Computed values

the reaction AlFI2* → AlI2* + F* on Al/Ni-terminated NiAl(110) by optB88-vdW//rev-vdW-DF2 (remark: the same calculation in rev-vdW-DF2 missed its lab check; a bond is so stretched that an adsorbate may be little more than its pieces) → activation barrier relative to the adsorbed reactant 0.74 eV
a-Si3N4 with an areal density of 4.3 per nm² for NH2 and 4.3 per nm² for NH, reaction N-[C2H6ClSi]* + MoO2Cl2 → N-MoOCl2(O[C2H6ClSi])* at a full inhibitor layer of dichlorodimethylsilane (bound by SiMe2Cl2 + H* → SiC2H6Cl* + HCl; 2.6 per nm²), 1.16 nm² supercell by HSE06-D3(BJ)//r²SCAN+rVV10 (remark: not checked against measurements; an unconfirmed saddle; its edge-sharing tetrahedra may be unusually reactive; one patch of a glass that a learned potential made; the slab has a lower form) → ETS − E(separated reactants) 1.52 eV, activation barrier from the adsorbed state 2.50 eV
gas-phase dissociation Mo(CO)4(NMe3) → Mo(CO)4 + NMe3 by B2GP-PLYP-D3(BJ)//ωB97X-D3(BJ) (remark: not checked against measurements) → BDE at 0 K 1.63 eV
gas-phase dissociative electron attachment e⁻ + SiF2(NHtBu) → SiF(NHtBu)⁻ + F by ωB97M-V//ωB97X-D3(BJ) (remark: not checked against measurements) → reaction threshold energy from thermochemistry at 0 K 4.71 eV
methylated amorphous SiO2 (a model of SiOCH), with 2.8 Si-CH3 and 1.4 OH per nm², reaction [C3H8Si]H* + RuO4 → [C3H8Si]ORuO2(OH)* at a full inhibitor layer of (dimethylamino)trimethylsilane (bound by SiMe3(NMe2) + H* → SiC3H9* + C2H7N; 0.7 per nm²), 1.45 nm² cell, gas at 10 Pa by transition-state theory on r²SCAN+rVV10 (remark: not checked against measurements; an unconfirmed saddle; one patch of a glass that a learned potential made; the product can fall back, so it assumes a further step that takes 1 s; the slab may have a lower form; with estimated vibrations) → lg(r_net / s⁻¹) per site, competing pathways excluded, T = 150 °C -8.3, lg(r_net / s⁻¹) per site, competing pathways excluded, T = 250 °C -6.7, lg(r_net / s⁻¹) per site, competing pathways excluded, T = 350 °C -6.7
bulk BaF2 in Fm-3m, etch reaction BaF2(s) + Hacac(g) → BaF(acac)(g) + HF(g) by RPBE//r²SCAN+rVV10 (remark: only r2SCAN+rVV10 has a lab check's verdict) → ΔE_rxn per atom removed (overall reaction) 2.65 eV
the aqueous cleavage of the Sn-O bond of Sn(OH)3-OZn(OH)(H2O)2 (a cluster model of an oxide of In, Ga, Zn or Sn, such as IGZO or ITO) by HF2⁻, 3 further explicit waters, etchant at 1 mol/L, a path on which the metal first binds the new group by ωB97M-V/C-PCM//B3LYP-D4 (remark: this method missed its lab check; the change with temperature is unreliable; the metal has fewer neighbors than in many solids, so may react far more easily than its film; the metal may hold too few waters; ωB97M-V's barriers on metals are below measured ones; forms with a further bridge, which can be much lower, were left out) → decadic logarithm of the Eyring–Polanyi rate per bond in s⁻¹ at 80 °C with etchant at 1 mol dm⁻³ 0.4
reaction Al(C2H5)(acac)* → Al(acac)* + C2H5* on Al-terminated θ-CuAl2(001), acac: acetylacetonate by harmonic transition-state theory on r²SCAN+rVV10//rev-vdW-DF2 (remark: the same calculation in rev-vdW-DF2 missed its lab check on barriers) → log10 of the forward rate coefficient in s⁻¹ at 200 °C -0.7, log10 of the forward rate coefficient in s⁻¹ at 300 °C 1.7, log10 of the forward rate coefficient in s⁻¹ at 400 °C 3.4